reaction Rh(MeCp)(chd)* → Rh(chd)* + (MeCp)* on Rh(211) precovered with 11.2 H per nm², 1.78 nm² cell, chd: 1,3-cyclohexadiene by harmonic transition-state theory on optB88-vdW//rev-vdW-DF2 (remark: the same calculation in rev-vdW-DF2 missed its lab check on clean surfaces' barriers; an adsorbate's ring lies on the surface, and has nearly left its metal; may be too fast, as any rise to the separated fragments isn't counted) → log10 of the forward rate coefficient in s⁻¹ at 200 °C 11.5, log10 of the forward rate coefficient in s⁻¹ at 300 °C 11.8, log10 of the forward rate coefficient in s⁻¹ at 400 °C 12.0